Computed values

[r2SCAN-D4/SMD//B3LYP-D4] reaction of Si(OH)(CH₃)(OSiH₃)₂ with HF in water to give CH₄ and SiF(OH)(OSiH₃)₂, 1 mol dm⁻³ in pure water, undissociated forms, no explicit solvent (remark: checked against only a few measurements; the continuum hydrates HF too weakly): ΔG of reaction (25 °C) = -133.5 kJ/mol
[LC-ωPBE-D3(BJ)/SMD//B3LYP-D4] aqueous reaction H3PO4 + Si(OH)3(OSiF(OSi(OH)3)2) → SiF(OSi(OH)3)2(OP(O)(OH)2) + Si(OH)4, 1 mol dm⁻³ in pure water, undissociated forms, no explicit solvent (remark: checked against only a few measurements): ΔG of reaction (25 °C) = 1.6 kJ/mol
[ωB97M-V/C-PCM//B3LYP-D4] reaction of H₂O with GaCl₂(PH₂)(H₂O) in water to give PH₃ and GaCl₂(OH)(H₂O), 1 mol dm⁻³ in pure water, undissociated forms, no explicit solvent (remark: checked against only a few measurements): ΔG of reaction (25 °C) = -12.3 kJ/mol
[r2SCAN-D4/SMD//B3LYP-D4] aqueous reaction H2O + [PH(O)2(OPH(O)(OH))]⁻ → PH(O)(OH)2 + [PH(O)2(OH)]⁻, 1 mol dm⁻³ in pure water, undissociated forms, no explicit solvent (remark: checked against only a few measurements): ΔG of reaction (25 °C) = -0.1 kJ/mol
[ωB97M-V/SMD//B3LYP-D4] reaction of H₃PO₄ with SiH₃(NHSiH₃) in water to give SiH₃(NH₂) and P(O)(OH)₂(OSiH₃), 1 mol dm⁻³ in pure water, undissociated forms, no explicit solvent (remark: checked against only a few measurements): ΔG of reaction (25 °C) = -27.4 kJ/mol, ΔE_elec of reaction = -29.9 kJ/mol
[PBE0-D3(BJ)/SMD//B3LYP-D4] aqueous reaction HF + [Si(OH)(BH3)(SiH3)2]⁻ → [SiF(OH)(BH3)(SiH3)]⁻ + SiH4, 1 mol dm⁻³ in pure water, undissociated forms, no explicit solvent (remark: ωB97M-V favors borates' fluorination far too much, to judge by measurements; the continuum hydrates HF too weakly; continuum solvation is poor at so high a charge): ΔG of reaction (25 °C) = -123.8 kJ/mol
[r2SCAN-D4/SMD//B3LYP-D4] aqueous reaction H2O + H8O6Si4 (SMILES O[Si]1(O)O[SiH2]O[SiH2]O[SiH2]O1) → Si(OH)3(OSiH2OSiH2OSiH2OH), 1 mol dm⁻³ in pure water, undissociated forms, no explicit solvent (remark: checked against only a few measurements): ΔG of reaction (25 °C) = 25.2 kJ/mol
[ωB97M-V/C-PCM//B3LYP-D4] aqueous reaction H2O + H10N6OSi4 (SMILES O[Si]12N[SiH]3N[SiH](N[SiH](N3)N1)N2) → H12N6O2Si4 (SMILES N[SiH]1N[SiH]2N[SiH](N1)N[Si](O)(O)N2), 1 mol dm⁻³ in pure water, undissociated forms, no explicit solvent (remark: checked against only a few measurements): ΔG of reaction (25 °C) = -86.7 kJ/mol